amorphous InGaO_x (In/Ga = 2/1), In atom (bonded to 4 O; 3.56 Å from the defect) at an O vacancy with one H 2.6 Å away (charge -1; as H on metal; the missing O was bonded to 3 In and 1 Ga; the metals nearest to the vacant site are In at 1.7 Å, Ga at 2.2 Å, In at 2.2 Å, Ga at 2.5 Å and Ga at 3.5 Å) | HSE06 on r²SCAN geometries (remark: such values missed their lab check, which had only other elements; a learned potential made the glass; metals trap two of the electrons, and in HSE06 such forms are almost never as stable as charge +1) | quadrupole coupling C_Q of ¹¹⁵In: 98 MHz
NiGe (001) surface in #62, MnP-type structure, axes b < a < c, 17.4 Å slab, relaxed in the 1×1 cell, cut between atomic planes 1.00 Å apart, with Ge outermost on both sides, for the Ni atom 0.72 Å below the outermost atom | DFT-r2SCAN | outward displacement from the bulk site: -0.14 Å | lateral displacement from the bulk site: 0.11 Å | Bader charge: -0.18 e | shortest Ni-Ge distance: 2.335 Å
CO adsorbed on bare Ge(111), with adatoms and rest atoms (2×2), coverage 0.60 per nm², intact | ωB97M-V//r²SCAN+rVV10 (remark: the same calculation in r2SCAN+rVV10 missed its lab check; at best metastable, as a reacted form is lower in r2SCAN+rVV10) | adsorption energy (negative if bound): -0.20 eV
In2O3 (Ia-3) with Si on 1.56% of the In sites (4.8×10²⁰ cm⁻³), periodic array of neutral dopants, site beside 6 O, at the undoped r2SCAN lattice, site symmetry -3, no spin-orbit coupling | TASK on r²SCAN geometries (remark: not checked against measurements; another form is close in energy, and other methods may prefer it) | Fermi level above the conduction band edge: 0.759 eV
c-Si, (F_i–Pt_Si) defect complex, in its lowest form at each charge | DFT-HSE06 (remark: a charge isn't stable at this strain) | change in formation energy at a hydrostatic volume change of -1.5% (charge 0): 105 meV | change in formation energy at -2% biaxial strain in the (001) plane in the most favourable orientation (charge 0): -40 meV | change in formation energy at -1% strain under uniaxial stress along [110] in the most favourable orientation (charge 0): -12 meV
pristine rutile GeO2(110), reaction Ge* + Hacac(g) → Ge(acac)* + H* (on O) at a top Ge atom (originally bonded to 5 O), 1.43 nm² cell | rev-vdW-DF2//r²SCAN+rVV10 (remark: not checked against measurements; sensitive to the slab's thickness) | reaction energy of the ligand's uptake: -2.12 eV
adsorbate-free Ir(111) surface, ordered monolayer of the phosphonic acid C18H39O3P (R-PO(OH)2 → RPO3* + H2, R = octadecyl), 4.49 molecules per nm², 2 per cell | BEEF-vdW on rev-vdW-DF2 geometries (remark: this kind of calculation missed its lab check; such changes were mostly too negative) | change in work function on coating: -1.60 eV
O diffusion along the Σ7 (321)[-111] symmetric tilt grain boundary in bcc Mo | DFT-PBEsol (remark: the same calculation in r2SCAN missed its lab check) | energy of the substitutional O above the most stable state of O there: 1.27 eV | energy of the interstitial O above the most stable state of O there: 0.00 eV
amorphous GaZnO_x (Ga/Zn = 5/1), O atom (of a hydroxyl; neighbours Ga at 1.86 Å (which has 5 O), Ga at 1.94 Å (5 O); H at 0.997 Å; 1.0 Å from the defect) at interstitial H (charge +1; as a hydroxyl; nearest metals Ga at 2.3 Å, Ga at 2.3 Å, Ga at 2.5 Å, Ga at 3.3 Å and Ga at 3.3 Å), 1 eV broadening, energy scale calibrated to ZnO's measured peak | r²SCAN with a full core hole (remark: such values missed their lab check; a learned potential made the glass) | onset of the O K-edge absorption (where the cross-section reaches 0.25 Mb): 534.11 eV | centroid of the O K-edge absorption (over 528 to 548 eV): 540.07 eV | peak energy of the O K-edge absorption (1st of 3 peaks): 536.3 eV | peak energy of the O K-edge absorption (2nd of 3 peaks): 540.7 eV | peak energy of the O K-edge absorption (3rd of 3 peaks): 546.3 eV
amorphous GaZnO_x (Ga/Zn = 1/2), Ga atom (bonded to 4 O at 1.80 to 1.91 Å), defect-free, quenched sample 7 | HSE06 on r²SCAN geometries (remark: such values missed their lab check; a learned potential made the glass) | quadrupole coupling C_Q of ⁷¹Ga: 18.4 MHz
cubic Y2O3, (V_Y–N_O) defect complex, charge +2, C1 symmetry, local vibrational mode: the 2nd highest of 3, an asymmetric O-N-O stretch | DFT-r2SCAN (remark: its lab check passed, but had no case like this) | harmonic wavenumber: 1226 cm-1 | harmonic wavenumber (¹⁵N in place of ¹⁴N at the defect's N): 1200 cm-1 | harmonic wavenumber (¹⁸O in place of ¹⁶O at an O 1.27 Å from the defect's N): 1207 cm-1
hydroxylated α-cristobalite SiO2(101) (single silanols, 4.9 OH/nm²), reaction O-Sn(NMe2)(OH)2* + H2O → O-Sn(OH)3* + HNMe2 (co-reactant's ligand exchange; following O-H* + Sn(NMe2)4 → O-Sn(NMe2)3* + HNMe2 and then O-Sn(NMe2)3* + H2O → O-Sn(NMe2)2(OH)* + HNMe2 and then O-Sn(NMe2)2(OH)* + H2O → O-Sn(NMe2)(OH)2* + HNMe2; the grafted Sn is bonded to one O of the surface), 1.63 nm² cell | transition-state theory on rev-vdW-DF2//r²SCAN+rVV10 (remark: r2SCAN+rVV10 missed its lab check on barriers; the products lie above the transition state) | log10 of the rate constant of crossing the barrier in s⁻¹ (from the adsorbed state, 100 °C): 11.6 | log10 of the rate constant of crossing the barrier in s⁻¹ (from the adsorbed state, 200 °C): 11.9 | log10 of the rate constant of crossing the barrier in s⁻¹ (from the adsorbed state, 300 °C): 12.0 | log10 of the rate constant of crossing the barrier in s⁻¹ (from the adsorbed state, 400 °C): 12.2
Si–Si backbond rupture by NH2O⁻ in an aqueous medium at a Si(100) site modeled as SiH2-Si on an edge of a Si10 cage with H termination, 3 further explicit waters, etchant at 1 mol/L, associative path | B3LYP-D4/C-PCM (remark: this method missed its lab check) | Gibbs energy rise at 25 °C (between the two points that set ωB97M-V's barrier): 50.6 kJ/mol
m-HfO2, (H_i–Si_Hf) defect complex, net spin 0 μB at charge +1 and 1 μB at charge 0 | HISS + one-dimensional multiphonon theory with HSE06 coupling (remark: one charge is never the lowest (negative U); one vibration describes it poorly; from an extrapolated curve; other routes probably dominate; such values missed their lab check badly, and real capture can be far faster) | direct multiphonon capture cross-section at 300 K (electron capture at charge +1): 8.2e-19 cm²
TaN in #189, solute Li atoms, rich limits set by the pure elements or spontaneous vacancies, ignoring other compounds | PBEsol on r²SCAN geometries (remark: not checked against measurements; may not be converged with the cell's size; this route is in doubt) | equilibrium activation energy of diffusion as an interstitial, from its most stable site (Ta-rich): 4.94 eV | equilibrium activation energy of diffusion as an interstitial, from its most stable site (N-rich): 7.63 eV
splitting of CHCHCCCHCHCCH* into co-products CHCCHCHCC* and C2H2* on the (100) face of rhodium | harmonic transition-state theory on r²SCAN+rVV10//rev-vdW-DF2 (remark: the same calculation in rev-vdW-DF2 missed its lab check on barriers) | log10 of the forward rate constant in s⁻¹ (200 °C): 2.9 | log10 of the forward rate constant in s⁻¹ (300 °C): 4.8 | log10 of the forward rate constant in s⁻¹ (400 °C): 6.1 | log10 of the backward rate constant in s⁻¹ (300 °C, per site at unit coverages): -1.7
amorphous InGaZnO4 (cooled at 3 K/ps), O atom (bonded to 1 In, 2 Ga and 1 Zn; 2.96 Å from the defect) at interstitial H (charge +1; as a hydroxyl; nearest metals In at 2.6 Å, In at 2.6 Å, In at 2.6 Å, Zn at 2.7 Å and Zn at 3.0 Å) | LAK on r²SCAN geometries (remark: such values missed their lab check; a learned potential made the glass) | quadrupole coupling C_Q of ¹⁷O: 2.78 MHz
[HfCl3(H2O)4]⁺ in aqueous solution, pentagonal bipyramidal, singlet | B3LYP-D4/C-PCM with no outer waters | O-H bond length of the most positive H: 0.973 Å | zero-point energy: 268.6 kJ/mol | coordination number of Hf: 7
zinc-blende CdTe, point defect Cl_Te, in the growth that favours it most, with chemical potentials relative to the elements of -2.14 eV for Cl and -1.03 eV for Te | r²SCAN+rVV10 with HSE06 band edges + a hydrogenic model with r²SCAN's band mass (remark: not checked against measurements) | formation energy with Fermi level at valence band top (charge 0): 1.22 eV
monoclinic Ga2O3, (Zn_Ga–Ge_Ga) defect complex, in its lowest form at each charge | DFT-HSE06 (remark: not checked against measurements) | lowest principal value of the elastic dipole (positive if it expands the crystal) (charge 0): 1.6 eV | middle principal value of the elastic dipole (positive if it expands the crystal) (charge 0): 1.8 eV | highest principal value of the elastic dipole (positive if it expands the crystal) (charge 0): 1.9 eV
alpha-Al2O3 in R-3c, C on Al's site next to Zn on Al's site, charge -1, spin 1/2, about C1 symmetry, nucleus: Al with 6 O at 1.76 to 2.22 Å, 3.21 Å from the atom with the most spin | DFT-HSE06 | quadrupole coupling eQVzz/h of ²⁷Al: 9.63 MHz | field-gradient asymmetry η: 0.23 | net spin on the atom (in its Voronoi cell): 0.007 electrons | net s spin on the atom (in its PAW sphere): 0.001 electrons | net p spin on the atom (in its PAW sphere): 0.002 electrons | net d spin on the atom (in its PAW sphere): 0.001 electrons
gas-phase ligand exchange Rh(EtCp)(chd) + AlCl3 → Rh(chd)Cl + Al(EtCp)Cl2, chd: 1,3-cyclohexadiene | r²SCAN-D4//ωB97X-D3(BJ) (remark: not checked against measurements) | reaction enthalpy at 298 K: 129.5 kJ/mol
substitutional In on one Al site 2.9 Å below the Al-terminated NiAl(100) surface | rev-vdW-DF2 (remark: this method missed its lab check on pure metals; the clean slab may be magnetic) | substitution energy (In taken from gaseous InH3 minus 3/2 H2, Al returned to solid Al): -0.68 eV
reaction of the F⁻ anion with WO2(OH)–OWO2OH (model compound for WO3) that cleaves the W–O linkage in water, 3 further explicit waters, etchant at 1 mol/L, a path on which the metal first binds the new group | LC-ωPBE-D3(BJ)/SMD//B3LYP-D4 (remark: this method missed its lab check; no saddle was found, so a constrained structure stands in for it; includes the metal's uptake of water; the metal may hold too few waters; forms with a further bridge, which can be much lower, were left out) | Gibbs energy of the second transition state relative to the separated reactants (W-O breaks, 25 °C): -38.7 kJ/mol